monoclinic LiTiI4 (P2/m) was studied in r2SCAN+U+rVV10, where its net spin moment equals 0.2 Bohr magnetons per atom.
monoclinic Fe2VS4 (Cm) was studied in r²SCAN, where its net spin moment equals 0.0 Bohr magnetons per atom.
hexagonal Sr2Ca3As3 (P6_3/mcm) was studied in r2SCAN+rVV10, where its net spin moment equals 0.1 Bohr magnetons per atom.
MgCr2O2(PO4)2 (P1) was studied in r2SCAN+U, where its net spin moment equals 0.3 Bohr magnetons per atom.